Computed values

Formula & Space group & Case & Functional & Remark & Surface energy σ [J m-2] \\
\hline
CaInGe$_2$Te$_4$ (01$\bar{1}$2) & R$\bar{3}$m & - & r²SCAN & perhaps lowered by a distortion & 0.24 \\
AgTaO$_3$ (001) & C2/m & - & r²SCAN & - & 0.65 \\
Li$_2$CuAl (110) & F$\bar{4}$3m & - & r²SCAN & - & 1.00 \\
BaTa2O6 & Fm-3m & (100) surface & r²SCAN & may be polar & 1.06 \\
Sc4ZrN5 & Immm & (010) surface & r²SCAN & - & 1.44 \\
NiPt$_2$ (010) & Pnma & - & r²SCAN & - & 1.94 \\
CdZnGe2As4 & I-4 & (103) surface & r²SCAN & - & 0.69 \\
NdThB2CN3 & R32 & (12-32) surface & r²SCAN & may be polar & 1.55 \\
Li$_8$GeO$_6$ (10$\bar{1}$0) & P6$_3$cm & - & r²SCAN & - & 0.83 \\
B$_5$AsP$_4$ (001) & I$\bar{4}$m2 & - & r²SCAN+rVV10 & may be polar & 2.13 \\
MgThO$_3$ (301) & Pnma & - & r²SCAN & - & 1.43 \\
MgBeSn2P4 & I-4 & (211) surface & r²SCAN & - & 0.89 \\
KSr2NF2 & P-3m1 & (0001) surface & r²SCAN & - & 0.57 \\
CdZnO$_2$ (120) & Pmc2$_1$ & - & r²SCAN & - & 0.99 \\
Ca$_4$As$_2$O (100) & I$\bar{4}$2d & - & r²SCAN+rVV10 & may be polar & 1.01 \\
Ta8W7Au6 & Fmmm & (001) surface & r²SCAN & - & 1.67 \\
Rb2BaAu4 & I-42d & (103) surface & r²SCAN & - & 0.26 \\
Rh$_5$CuIn$_6$ (01$\bar{1}$3) & P$\bar{3}$m1 & - & r²SCAN+rVV10 & - & 1.48 \\
ZnWO$_4$ (331) & F$\bar{4}$3m & - & r²SCAN & - & 0.44 \\
Zr$_3$Si (211) & P4$_2$/n & - & r²SCAN & - & 1.97 \\
HfWN$_2$ (10$\bar{1}$3) & P6$_3$/mmc & - & r²SCAN & - & 1.43 \\
GaAl$_3$N$_4$ (010) & Pm & - & r²SCAN & - & 2.37 \\
SnGe$_4$Si$_5$ (310) & I$\bar{4}$ & - & r²SCAN & - & 1.26 \\
Li$_3$InSe$_2$Cl$_2$ (001) & P$\bar{4}$m2 & - & r²SCAN+rVV10 & - & 0.47 \\